Computed values

When the C$_{\mathrm{Si}}$–B$_{\mathrm{Si}}$ pair in β-silicon nitride (charge +1, spin 1, about Cs symmetry) is calculated with PBEsol on HSE06 geometries (remark: such values missed their lab check; not corrected for spin contamination), the zero-field splitting D (spin-spin part only) is 29592 MHz and the size of the zero-field splitting E (spin-spin part only) is 192 MHz.
When C on O's site next to Mg on Si's site in alpha-quartz SiO2 [P3221] (charge 0, spin 1, about C1 symmetry) is calculated with PBEsol on HSE06 geometries (remark: such values missed their lab check; the ground state is unsure; not corrected for spin contamination), the zero-field splitting D (spin-spin part only) is 21363 MHz and the size of the zero-field splitting E (spin-spin part only) is 579 MHz.
We ran r2SCAN on HSE06 geometries on Mg$_{\mathrm{C}}$ in diamond (carbon) (charge 0, spin 1, about C3v symmetry) (remark: such values missed their lab check; not corrected for spin contamination) and found that its zero-field splitting D (spin-spin part only) is 2161 MHz and its size of the zero-field splitting E (spin-spin part only) is 0.00 MHz.
When the H$_{\mathrm{i}}$–V$_{\mathrm{Si}}$ pair in 4H-silicon carbide (4H polytype, charge -1, spin 1, on the hexagonal site of Si, about C3v symmetry) is calculated with r2SCAN on HSE06 geometries (remark: such values missed their lab check; not corrected for spin contamination), the zero-field splitting D (spin-spin part only) is 2055 MHz and the size of the zero-field splitting E (spin-spin part only) is 0.00 MHz.
When the F$_{\mathrm{i}}$–V$_{\mathrm{Si}}$ pair in diamond cubic silicon (charge -1, spin 1, about C3v symmetry) is calculated with DD-PBE0 on HSE06 geometries (remark: such values missed their lab check; not corrected for spin contamination), the zero-field splitting D (spin-spin part only) is 655 MHz and the size of the zero-field splitting E (spin-spin part only) is 0.00 MHz.
When Al$_{\mathrm{N}}$ in 2H-aluminum nitride (charge +1, spin 3/2, about C3v symmetry) is calculated with HSE06 hybrid DFT (remark: such values missed their lab check; not corrected for spin contamination; values under 150 MHz may be the supercell's), the zero-field splitting D (spin-spin part only) is -126 MHz and the size of the zero-field splitting E (spin-spin part only) is 0.00 MHz.